{"compound": "tetragonal SnTe5Tl2", "space_group": "I4/mcm", "system": "temperature: 300", "method": "Boltzmann equation in PET-MAD, on a structure that the potential relaxed and DFT didn't", "mean width of the phonons, as a share of their frequency, at 300 K by the Boltzmann equation in a learned potential [%]": 19.75}
{"compound": "tetragonal Al5GaO16Sr4W", "space_group": "I-4", "system": "temperature: 300", "method": "Boltzmann equation in PET-MAD, on a structure that the potential relaxed and DFT didn't", "mean width of the phonons, as a share of their frequency, at 300 K by the Boltzmann equation in a learned potential [%]": 16.45}
{"compound": "cubic PbTe (lead(II) telluride)", "space_group": "Fm-3m", "system": "temperature: 300", "method": "Boltzmann equation in PET-MAD, on a structure that the potential relaxed and DFT didn't", "mean width of the phonons, as a share of their frequency, at 300 K by the Boltzmann equation in a learned potential [%]": 12.64}
{"compound": "PbInTeI", "space_group": "R3m", "system": "temperature: 300", "method": "Boltzmann equation in PET-MAD, on a structure that the potential relaxed and DFT didn't", "mean width of the phonons, as a share of their frequency, at 300 K by the Boltzmann equation in a learned potential [%]": 7.40}